Formula, Theory, Result
1 µm layer of doped (1 × 10¹⁵/cm³) Al4As3Sb, diode avalanche simulation with ionisation coefficients from HSE06-matched PBE bands and PBE phonons, voltage at breakdown 45.3 V
"4H-GaN (thickness 40 µm, doping 2e15 cm⁻³)", VASP (PBE), voltage at breakdown 4400 V; log10 tunneling leakage at breakdown -1.04 A/cm²; E(αn = 10⁴ cm⁻¹) 2.71 MV/cm; hole impact ionization threshold energy 2.98 eV